We ran r2SCAN+rVV10 on vacancy-compensated antipolar Pbca-Hf<sub>0.5</sub>Zr<sub>0.5</sub>O<sub>2</sub> (6.25 cation% Gd, 3.12 cation% Si, 1.56% of O sites vacant) (stress-free, Zr<sub>15</sub>Hf<sub>14</sub>Gd<sub>2</sub>SiO<sub>63</sub> SQS supercell, one configuration) (remark: not checked against measurements) and found that its ΔE relative to the polar Pca2_1 phase is -4.7 meV per formula unit.
When antipolar orthorhombic (Pbca) ZrO2 with Y on 12.5% of the cation sites and compensating vacancies on 3.12% of the O sites, with the dopants filling adjacent cation planes in turn, normal to the polar phase's a axis (σ = 0, Zr<sub>28</sub>Y<sub>4</sub>O<sub>62</sub> supercell) is calculated with HSE06 on r2SCAN+rVV10 geometries (remark: not checked against measurements; the polar phase is strongly distorted), the ΔE relative to the polar Pca2_1 phase is -1.5 meV per formula unit.
When Y-Nb co-doped m-Hf<sub>0.5</sub>Zr<sub>0.5</sub>O<sub>2</sub> (P21/c), 12.5 cat% Y and 12.5 cat% Nb (stress-free, Hf<sub>12</sub>Zr<sub>12</sub>Y<sub>4</sub>Nb<sub>4</sub>O<sub>64</sub> SQS supercell, one configuration) is calculated with HSE06 on r2SCAN+rVV10 geometries (remark: not checked against measurements), the ΔE relative to the polar Pca2_1 phase is -44.6 meV per formula unit.
We ran DFT-PBEsol on antipolar orthorhombic Pbca HfO<sub>2</sub> with a cerium cation fraction of 3.12% (stress-free, Hf<sub>31</sub>CeO<sub>64</sub> SQS supercell, one configuration) (remark: not checked against measurements) and found that its ΔE relative to the polar Pca2_1 phase is -15.0 meV per formula unit.
We ran HSE06 on r2SCAN+rVV10 geometries on tetragonal (P42/nmc) HfO2 with Mo on 6.25% of the cation sites and compensating vacancies on 3.12% of the cation sites (stress-free, one quasi-random Hf29Mo2O64 cell) (remark: the same calculation in r2SCAN+rVV10 missed its lab check; the tetragonal cell is distorted, and is tetragonal only on average) and found that its ΔE relative to the polar Pca2_1 phase is 12.8 meV per formula unit.
We ran DFT (LDA) on antipolar Pbca ZrO<sub>2</sub> doped with 6.25 cat.% Ce that successively fills adjacent cation planes perpendicular to the b axis of the polar phase (σ = 0, Zr<sub>30</sub>Ce<sub>2</sub>O<sub>64</sub> supercell) (remark: not checked against measurements) and found that its ΔE relative to the polar Pca2_1 phase is -10.4 meV per formula unit.
We ran DFT (LDA) on monoclinic HfO<sub>2</sub>, space group P21/c, doped with yttrium (12.5% of cation sites) and containing 3.12% compensating oxygen vacancies (stress-free, Hf<sub>28</sub>Y<sub>4</sub>O<sub>62</sub> SQS supercell, one configuration) (remark: not checked against measurements) and found that its ΔE relative to the polar Pca2_1 phase is -21.2 meV per formula unit.
When antipolar orthorhombic (Pbca) Hf0.5Zr0.5O2 with Ba on 6.25% of the cation sites and compensating vacancies on 3.12% of the O sites (stress-free, one quasi-random Hf15Zr15Ba2O62 cell) is calculated with HSE06 on r2SCAN+rVV10 geometries (remark: not checked against measurements), the ΔE relative to the polar Pca2_1 phase is -20.5 meV per formula unit.
We ran DFT-r2SCAN on non-polar orthorhombic (Pbcn) HfO2 with Sc on 6.25% of the cation sites and F on 3.12% of the anion sites (stress-free, one quasi-random Hf30Sc2O62F2 cell) (remark: not checked against measurements) and found that its ΔE relative to the polar Pca2_1 phase is 29.4 meV per formula unit.
When Hf<sub>0.5</sub>Zr<sub>0.5</sub>O<sub>2</sub>:Ge (9.38 cat%) in the monoclinic P21/c phase (stress-free, Zr<sub>15</sub>Hf<sub>14</sub>Ge<sub>3</sub>O<sub>64</sub> SQS supercell, one configuration) is calculated with DFT (LDA) (remark: not checked against measurements), the ΔE relative to the polar Pca2_1 phase is -33.0 meV per formula unit.
When antipolar orthorhombic (Pbca) ZrO2 with Gd on 6.25% of the cation sites and F on 3.12% of the anion sites (stress-free, one quasi-random Zr30Gd2O62F2 cell) is calculated with r2SCAN+rVV10 (remark: not checked against measurements), the ΔE relative to the polar Pca2_1 phase is -10.8 meV per formula unit.
When (Al,Gd):ZrO<sub>2</sub>, tetragonal P42/nmc, 6.25% Al plus 6.25% Gd cation-site substitution with compensating vacancies on 3.12% of O sites (stress-free, Zr<sub>28</sub>Al<sub>2</sub>Gd<sub>2</sub>O<sub>62</sub> SQS supercell, one configuration) is calculated with DFT-r2SCAN (remark: the same calculation in r2SCAN+rVV10 missed its lab check; a more distorted form of the stress-free polar phase is lower), the ΔE relative to the polar Pca2_1 phase is -53.9 meV per formula unit.
When antipolar orthorhombic (Pbca) Hf0.5Zr0.5O2 with La on 6.25% of the cation sites and F on 3.12% of the anion sites (stress-free, one quasi-random Hf15Zr15La2O62F2 cell) is calculated with DFT (LDA) (remark: not checked against measurements), the ΔE relative to the polar Pca2_1 phase is -9.9 meV per formula unit.
When the antipolar Pbca phase of Hf<sub>0.5</sub>Zr<sub>0.5</sub>O<sub>2</sub> with La substituted on 12.5% of the cation sites and 3.12% of the O sites vacant for charge compensation (stress-free, Hf<sub>14</sub>Zr<sub>14</sub>La<sub>4</sub>O<sub>62</sub> SQS supercell, one configuration) is calculated with HSE06 on r2SCAN+rVV10 geometries (remark: not checked against measurements), the ΔE relative to the polar Pca2_1 phase is 4.1 meV per formula unit.
We ran DFT-PBEsol on In-Nb co-doped m-ZrO<sub>2</sub> (P21/c), 12.5 cat% In and 12.5 cat% Nb (stress-free, Zr<sub>24</sub>In<sub>4</sub>Nb<sub>4</sub>O<sub>64</sub> SQS supercell, one configuration) (remark: not checked against measurements) and found that its ΔE relative to the polar Pca2_1 phase is -39.8 meV per formula unit.
We ran HSE06 on r2SCAN+rVV10 geometries on non-polar orthorhombic (Pbcn) Hf0.5Zr0.5O2 with In on 3.12% of the cation sites and Ta on 3.12% of the cation sites (stress-free, one quasi-random Hf15Zr15InTaO64 cell) (remark: not checked against measurements) and found that its ΔE relative to the polar Pca2_1 phase is 6.9 meV per formula unit.
We ran DFT-r2SCAN on antipolar orthorhombic Pbca HfO<sub>2</sub> with a silicon cation fraction of 3.12% (stress-free, Hf<sub>31</sub>SiO<sub>64</sub> SQS supercell, one configuration) (remark: not checked against measurements) and found that its ΔE relative to the polar Pca2_1 phase is -1.2 meV per formula unit.
When antipolar o-ZrO<sub>2</sub> (Pbca) with 3.12% of cation sites occupied by Ga and 3.12% by Ta (stress-free, Zr<sub>30</sub>GaTaO<sub>64</sub> SQS supercell, one configuration) is calculated with DFT-PBEsol (remark: not checked against measurements), the ΔE relative to the polar Pca2_1 phase is -6.9 meV per formula unit.
We ran r2SCAN+rVV10 on non-polar orthorhombic (Pbcn) HfO2 with Ce on 12.5% of the cation sites, with the dopants filling adjacent cation planes in turn, normal to the polar phase's a axis (σ = 0, Hf<sub>28</sub>Ce<sub>4</sub>O<sub>64</sub> supercell) (remark: not checked against measurements) and found that its ΔE relative to the polar Pca2_1 phase is 73.8 meV per formula unit.
When the antipolar Pbca phase of HfO<sub>2</sub> with Ba substituted on 6.25% of the cation sites and 3.12% of the O sites vacant for charge compensation (stress-free, Hf<sub>30</sub>Ba<sub>2</sub>O<sub>62</sub> SQS supercell, one configuration) is calculated with DFT-r2SCAN (remark: not checked against measurements), the ΔE relative to the polar Pca2_1 phase is -24.2 meV per formula unit.
We ran HSE06 on r2SCAN+rVV10 geometries on tetragonal (P42/nmc) Hf0.5Zr0.5O2 with La on 12.5% of the cation sites, Si on 6.25% of the cation sites and compensating vacancies on 3.12% of the O sites (stress-free, one quasi-random Hf13Zr13La4Si2O62 cell) (remark: the same calculation in r2SCAN+rVV10 missed its lab check; the tetragonal cell is distorted, and is tetragonal only on average) and found that its ΔE relative to the polar Pca2_1 phase is -49.6 meV per formula unit.
When indium- and tantalum-codoped HfO<sub>2</sub>, space group Pbcn (No. 60), cation-site fractions 12.5% In and 12.5% Ta (stress-free, Hf<sub>24</sub>In<sub>4</sub>Ta<sub>4</sub>O<sub>64</sub> SQS supercell, one configuration) is calculated with DFT-PBEsol (remark: not checked against measurements), the ΔE relative to the polar Pca2_1 phase is 21.2 meV per formula unit.
When non-polar orthorhombic (Pbcn) Hf0.5Zr0.5O2 with Ti on 3.12% of the cation sites (stress-free, one quasi-random Zr16Hf15TiO64 cell) is calculated with DFT-r2SCAN (remark: not checked against measurements), the ΔE relative to the polar Pca2_1 phase is 37.7 meV per formula unit.
When Ge:Hf<sub>0.5</sub>Zr<sub>0.5</sub>O<sub>2</sub>, tetragonal P42/nmc, 3.12% cation-site substitution with 3.12% O-site vacancies that are not charge-compensated (stress-free, Zr<sub>16</sub>Hf<sub>15</sub>GeO<sub>62</sub> SQS supercell, one configuration) is calculated with r2SCAN+rVV10 (remark: this method missed its lab check), the ΔE relative to the polar Pca2_1 phase is 25.3 meV per formula unit.
When monoclinic ZrO<sub>2</sub>, space group P21/c, doped with yttrium (12.5% of cation sites) and containing 3.12% compensating oxygen vacancies (stress-free, Zr<sub>28</sub>Y<sub>4</sub>O<sub>62</sub> SQS supercell, one configuration) is calculated with HSE06 on r2SCAN+rVV10 geometries (remark: not checked against measurements; a more distorted form of the stress-free polar phase is lower), the ΔE relative to the polar Pca2_1 phase is -54.2 meV per formula unit.
We ran DFT-PBEsol on antipolar orthorhombic (Pbca) ZrO2 with uncompensated vacancies on 3.12% of the O sites (stress-free, Zr32O62 cell) (remark: not checked against measurements) and found that its ΔE relative to the polar Pca2_1 phase is -14.0 meV per formula unit.
When tetragonal (P42/nmc) Hf<sub>0.5</sub>Zr<sub>0.5</sub>O<sub>2</sub>:Cd with Cd at a cation-site fraction of 6.25% and compensating V_O at an O-site fraction of 3.12% (stress-free, Hf<sub>15</sub>Zr<sub>15</sub>Cd<sub>2</sub>O<sub>62</sub> SQS supercell, one configuration) is calculated with DFT (LDA) (remark: the same calculation in r2SCAN+rVV10 missed its lab check; the tetragonal cell is distorted, and is tetragonal only on average), the ΔE relative to the polar Pca2_1 phase is -14.0 meV per formula unit.
We ran DFT (LDA) on co-substituted orthorhombic HfO<sub>2</sub> (space group Pbcn, No. 60) with 12.5% Ta occupancy of the cation sites and 6.25% N occupancy of the anion sites (stress-free, Hf<sub>28</sub>Ta<sub>4</sub>O<sub>60</sub>N<sub>4</sub> SQS supercell, one configuration) (remark: not checked against measurements) and found that its ΔE relative to the polar Pca2_1 phase is 115.5 meV per formula unit.
When the antipolar Pbca phase of Hf<sub>0.5</sub>Zr<sub>0.5</sub>O<sub>2</sub> with Gd substituted on 12.5% of the cation sites and 3.12% of the O sites vacant for charge compensation (stress-free, Hf<sub>14</sub>Zr<sub>14</sub>Gd<sub>4</sub>O<sub>62</sub> SQS supercell, one configuration) is calculated with HSE06 on r2SCAN+rVV10 geometries (remark: not checked against measurements), the ΔE relative to the polar Pca2_1 phase is 1.6 meV per formula unit.
When Al:ZrO<sub>2</sub>, monoclinic P21/c, with Al on 6.25% of cation sites, compensating V_O on 1.56% and uncompensated V_O on 1.56% of O sites (stress-free, Zr<sub>30</sub>Al<sub>2</sub>O<sub>62</sub> SQS supercell, one configuration) is calculated with DFT (LDA) (remark: not checked against measurements), the ΔE relative to the polar Pca2_1 phase is -12.1 meV per formula unit.
When tetragonal (P42/nmc) Hf<sub>0.5</sub>Zr<sub>0.5</sub>O<sub>2</sub>:Sr with Sr at a cation-site fraction of 6.25% and compensating V_O at an O-site fraction of 3.12% (stress-free, Hf<sub>15</sub>Zr<sub>15</sub>Sr<sub>2</sub>O<sub>62</sub> SQS supercell, one configuration) is calculated with DFT-PBEsol (remark: the same calculation in r2SCAN+rVV10 missed its lab check; the tetragonal cell is distorted, and is tetragonal only on average), the ΔE relative to the polar Pca2_1 phase is -22.4 meV per formula unit.
When monoclinic (P21/c) ZrO2 with Sc on 18.8% of the cation sites and compensating vacancies on 4.69% of the O sites (stress-free, one quasi-random Zr26Sc6O61 cell) is calculated with HSE06 on r2SCAN+rVV10 geometries (remark: not checked against measurements; a more distorted form of the stress-free polar phase is lower), the ΔE relative to the polar Pca2_1 phase is -82.5 meV per formula unit.